Crystal, Symmetry, Case, Functional, Remark, Result
single niobium adatom on one pseudomorphic layer of Nb on W(110), -, -, transition-state theory on r2SCAN+rVV10, not checked against measurements; the added element's arrangement is assumed, hop frequency per pathway in the easiest direction at 25 °C 2.7e+07 s⁻¹; hop frequency per pathway in the easiest direction at 100 °C 2.5e+08 s⁻¹; hop frequency per pathway in the easiest direction at 250 °C 3.3e+09 s⁻¹; hop frequency per pathway in the easiest direction at 400 °C 1.4e+10 s⁻¹
HF adsorbed on the hydroxylated monoclinic ZrO2 (-111) surface (4.5 bridging OH/nm²), -, "coverage 0.75 per nm², reacted: split into F (on Zr) and H (on O), 1 F-H bond opened", HSE06-D3//r2SCAN+rVV10, not checked against measurements; other products may be lower, "reaction energy for chemisorption from the gas, with reaction at the surface (negative = exothermic) -1.73 eV"
gas-phase reaction HfI4 + Si(OH)(OSiH3)3 → Hf(OSi(OSiH3)3)I3 + HI, -, second reactant: a molecular model of a lone silanol; surface modeled: silica, transition-state theory with Eckart tunneling on ωB97M-V//ωB97X-D3(BJ), "not checked against measurements; another of the model's groups binds in the highest saddle, which may lie too low; overstated, as the saddle lies below the reactants", log10 of the per-collision reaction probability at 100 °C in the high-pressure limit -5.4; log10 of the per-collision reaction probability at 200 °C in the high-pressure limit -5.9; log10 of the per-collision reaction probability at 300 °C in the high-pressure limit -6.3; log10 of the per-collision reaction probability at 400 °C in the high-pressure limit -6.4
Al, "Fm-3m, cubic", "freestanding [100]-oriented nanowire, 1.51 nm in diameter,, 45-atom repeat unit", r2SCAN meta-GGA, not checked against measurements, energy ΔE above the bulk crystalline phase (T = 0 K) 0.311 eV per atom; excess energy per unit nominal surface area at 0 K 1.19 J/m^2
Gd-doped wurtzite AlN with Gd on 8.33% of cation sites, -, "(0001) film, in-plane biaxial strain -3%, a single quasi-random Al44Gd4N48 configuration", DFT (PBEsol), the same calculation in r2SCAN+rVV10 missed its lab check, optical dielectric constant normal to the c-axis 4.89; high-frequency relative permittivity ε∞ along c 5.14
monoclinic Ga2O3, -, "oxygen vacancies, O site, CN = 3, incl. 2 Ga_oct, q = +2, N_def = 1×10^20 cm^-3, free-carrier scattering omitted", PBEsol (partly with r2SCAN force constants) + T-matrix and Boltzmann transport, the same calculation in r2SCAN missed its lab check on dopants that give free carriers; the defect's scattering is probably a little low; a lower structure may have been missed; this charge state may not be the stable one, mode-averaged phonon-defect scattering rate at ν = 1.5 THz 21 ns⁻¹; mode-averaged phonon-defect scattering rate at ν = 2 THz 180 ns⁻¹; mode-averaged phonon-defect scattering rate at ν = 3 THz 110 ns⁻¹; mode-averaged phonon-defect scattering rate at ν = 4 THz 120 ns⁻¹; mode-averaged phonon-defect scattering rate at ν = 6 THz 150 ns⁻¹
amorphous InGaZnO4 cooled from the melt at 3 K/ps, -, "Ga atom (bonded to 4 O at 1.84 to 1.93 Å) (the lower in coupling of 2 such), undefected host, quenched structure no. 4", r2SCAN meta-GGA, such values missed their lab check; a learned potential made the glass, ⁷¹Ga quadrupole coupling constant (C_Q) -15.9 MHz; quadrupole asymmetry parameter η 0.74
H at an interstitial site in amorphous In-Zn oxide (In:Zn = 1:1 at. ratio), -, sample average, HSE06 (relaxed in HSE06), a learned potential made the glass; not checked against measurements; the RPA puts such levels lower in energy, "(+1/-1) CTL below the CBM (minimum-energy site for each charge, hydridic H only at -1) -1.08 eV"
gas-phase dissociative electron attachment e⁻ + Nb(NtBu)H2 → Nb(NtBu)H⁻ + H, -, -, PBE0-D3(BJ)//ωB97X-D3(BJ), not checked against measurements; a ground state's spin is unsure, thermochemical threshold at 0 K 2.06 eV
β-Si3N4, "P63/m, hexagonal", "Au-for-Si substitution (AuSi), q = -3, Au relaxed off-site, no electron–phonon scattering, defect density 1e20 cm⁻³", HSE06 (partly with r2SCAN force constants) + T-matrix and Boltzmann transport, the same calculation in r2SCAN missed its lab check on dopants that give free carriers; the defect's scattering is probably a little low; this method makes the pure crystal's conductivity far too high, mean inverse phonon lifetime at 2 THz from defect-induced force-constant changes alone 1.9 ns⁻¹; mean inverse phonon lifetime at 3 THz from defect-induced force-constant changes alone 32 ns⁻¹; mean inverse phonon lifetime at 4 THz from defect-induced force-constant changes alone 120 ns⁻¹; mean inverse phonon lifetime at 6 THz from defect-induced force-constant changes alone 260 ns⁻¹; mean inverse phonon lifetime at 8 THz from defect-induced force-constant changes alone 250 ns⁻¹; mean inverse phonon lifetime at 12 THz from defect-induced force-constant changes alone 210 ns⁻¹
reaction Al(hfac)I2* → Al(hfac)I* + I* on Al-terminated θ-CuAl2(001), -, hfac: hexafluoroacetylacetonate, harmonic transition-state theory on rev-vdW-DF2, this method missed its lab check on barriers; an earlier saddle may be higher, "log10 of the reverse rate coefficient in s⁻¹ per surface site at 300 °C, for unit coverages of the reacting species 10.9; base-10 logarithm of the reactive sticking coefficient at 300 °C 0.0"
wurtzite AlN with O on 6.25% of the anion sites and compensating vacancies on 2.08% of the cation sites, -, "(0001) film at -3% biaxial strain, Al47N45O3 cell", r2SCAN+rVV10, -, "mean Z*⊥(Al), perpendicular to c 2.52 e; mean Born dynamical charge of Al along [0001] or [001] (c axis) 2.65 e; mean Z*⊥(N), perpendicular to c -2.50 e; mean Born dynamical charge of N along [0001] or [001] (c axis) -2.60 e; mean Z*⊥(O), perpendicular to c -1.97 e; mean Born dynamical charge of O along [0001] or [001] (c axis) -2.51 e"